First-principles data

Calculations on Ti3VC2Sn2 (P3m1) with PBEsol+DMFT yield a largest lasting magnetic moment of any d shell in the paramagnetic regime of 0.314 μB, a max. d-shell μ_inst of 1.841 μB and a quasiparticle mass renormalization of 1.202.